First-principles data

La$_2$GaAl$_2$As (Imm2, orthorhombic), (001) in-plane biaxial strain of +2.4%
functional: DFT-PBE
volume: 24.9 Å³/atom